Calculations on an O atom (neighbours Zn at 1.96 Å (which has 4 O), Zn at 2.01 Å (4 O), Zn at 2.02 Å (4 O), In at 2.13 Å (5 O)) in In-Zn-O in the amorphous phase (In:Zn at. ratio 1:2) (sample 6, generated by quenching, no defect introduced) with r²SCAN ΔSCF (remark: not checked against measurements; a learned potential made the glass) yield an O 1s BE shift vs. mean O BE of the defect-free film of 0.33 eV.
Calculations on an In atom (bonded to 5 O; to 4 O without the defect; 3.64 Å from the defect) at an O vacancy holding two H (charge +2; as one H on metal and a hydroxyl; the missing O was bonded to 2 In and 2 Zn; nearest metals Zn at 1.8 Å, In at 2.4 Å, In at 2.4 Å, Zn at 2.8 Å and Zn at 3.6 Å) in amorphous In-Zn oxide (In:Zn = 1:5) with LAK on r²SCAN geometries (remark: such values missed their lab check, which had only other elements; a learned potential made the glass) yield a C_Q(¹¹⁵In) of -231 MHz.
Calculations on the O atom (of those within 4 Å) whose 1s level changes most at an O vacancy holding one H (charge +1) in In-Zn-O in the amorphous phase (In:Zn at. ratio 2:1) with LAK ΔSCF on r²SCAN geometries (remark: not checked against measurements; a learned potential made the glass; some sites aren't minima in HSE06; some sites include a lasting rearrangement of the glass) yield a site-to-site variation (1σ) in the O 1s core-level shift across 24 sites of 0.36 eV.
Calculations on the aqueous conversion of [Mg(C4H5O6)(H2O)5]⁺ (octahedral, singlet, ligand bound by 1 carboxyl O, protonated at alcohol O ×2 and carboxyl O) to [Mg(C4H5O6)(H2O)4]⁺ (octahedral, singlet, ligand bound by 1 alcohol OH and 1 carboxyl O, protonated at alcohol O, carboxyl O and coordinated alcohol O) (balanced by liquid water; ligand, in any protonation state: L-tartrate) with ωB97M-V/SMD//B3LYP-D4 with no outer waters (remark: not checked against measurements) yield a standard Gibbs free energy change at 25 °C of -0.6 kJ/mol.
Calculations on a Zn atom (bonded to 3 O; 3.97 Å from the defect) at an O vacancy with one H 4.1 Å away (charge +1; as H on metal; the missing O was bonded to 2 Ga and 1 Zn; the metals nearest to the vacant site are Zn at 2.0 Å, Ga at 2.5 Å, Ga at 3.3 Å, In at 3.6 Å and In at 3.7 Å) in underdense amorphous InGaZnO4 of density 4.75 g/cm³ with r2SCAN (remark: not checked against measurements; a learned potential made the glass; includes a lasting rearrangement of the glass; without the cell's charged background, about 0.2 eV higher per unit of positive charge; with the core hole its sign may differ) yield a Zn 1s XPS binding energy shift (initial-state approximation) referenced to the mean of all Zn sites in the defect-free film of 0.48 eV and a ΔEB(Zn 1s, initial state) with respect to the same site in the defect-free cell of 0.05 eV.
Calculations on a 6-layer stack of WS2 in AbA BcB AbA BcB CaC AbA stacking (sites labeled bottom to top, uppercase for anions and lowercase for cations) with rev-vdW-DF2 with spin-orbit coupling (remark: not checked against measurements) yield a layer-projected weight of the valence band maximum (VBM) on layer 6 from the bottom of 15 %, a CB edge position (0.53 of the way from the zone centre to K) vs. top vacuum level of -4.543 eV, a projected weight of the lowest-energy conduction band state on layer 1 from the bottom of 11 %, a projected weight of the lowest-energy conduction band state on layer 2 from the bottom of 21 %, a projected weight of the lowest-energy conduction band state on layer 3 from the bottom of 39 % and a projected weight of the lowest-energy conduction band state on layer 4 from the bottom of 21 %.
With harmonic transition-state theory on rev-vdW-DF2, we obtain for AlH3(N(CH3)3)* → AlH3* + N(CH3)3* on Ir(111) precovered with 6.8 Cl per nm² (cell cross-section 1.03 nm^2) (remark: this method missed its lab check on clean surfaces' barriers; only an estimate, as no saddle converged; may be too fast, as any rise to the separated fragments isn't counted) a log10 of the reactive sticking coefficient at 300 °C, neglecting site blocking by the layer of 0.0.
With LAK on r²SCAN geometries, we obtain for Zn-site-doped InGaZnO4 (R3m, Ge/(Ge + Zn) = 4 at.%, N_Ge = 4.9×10²⁰ cm⁻³) (Ga and Zn ordered into separate layers, periodic impurities in the neutral charge state, lattice vectors from r2SCAN before doping, SOC off) (remark: not checked against measurements) a change in VBM energy due to doping, with the host atom cores as reference of -0.022 eV, a Bloch character retained by the valence band edge of 85 %, a percentage contribution of germanium to the valence band maximum (VBM) of 0.0 %, a CBM shift upon doping, with host-core alignment of -0.067 eV, an unfolded weight at the conduction band edge Ec of 98 % and a projection of the CBM state onto Ge of 0.9 %.
With PBEsol on HSE06 geometries, we obtain for Au on Hf's site in HfZrO4 (Pc) (polar orthorhombic phase, Hf and Zr in alternate (001) planes, charge 0, spin 1/2, about C1 symmetry, nucleus: Au with 5 O at 2.00 to 2.20 Å, part of the defect, 2.2 Å from the atom with the most spin) (remark: transition-metal guests' couplings missed their lab check; the orbital term is left out, and may be large) an A_iso(¹⁹⁷Au) of 68.8 MHz and a b(¹⁹⁷Au) (A∥ = A_iso + 2b) of 15.0 MHz.
Calculations on F2 on 1 ML CH3-capped Si(111) (one CH3 atop each top Si) (coverage 0.87 per nm², reacted: split into CH3F (with CH3 from the surface, unbound) and F (on Si), 1 F-F bond opened) with rev-vdW-DF2//r²SCAN+rVV10 (remark: not checked against measurements) yield an adsorption energy of the reacted state relative to the gas-phase molecule (negative if exothermic) of -5.85 eV.
With HSE06 ΔSCF on r²SCAN+rVV10 geometries, we obtain for a surface Zr atom (bonded to 6 O, and to F of the adsorbate; 1.5 Å below the adsorbate-free surface's top heavy atom; one of 2 alike) beside intact adsorbed SiF4 on hydroxylated m-ZrO2(-111) slab with 4.5 bridge-bonded OH per nm² of surface (surface concentration Γ = 0.75 nm⁻²) (remark: its lab check passed, but had no case like this; a bond of the surface opens; less sure for a transition metal in a compound) a Zr 3d5/2 core-level shift with respect to the substrate line of 0.21 eV.
Calculations on atomic C adsorbed on Al-terminated γ-TiAl(110) precovered with 15.3 Al per nm² (cell cross-section 1.37 nm^2) with rev-vdW-DF2 yield a Bader charge on the adsorbate (net) of -2.96 e, a change in work function due to adsorption of 0.01 eV and a highest harmonic vibrational frequency of the adsorbate of 537 cm⁻¹.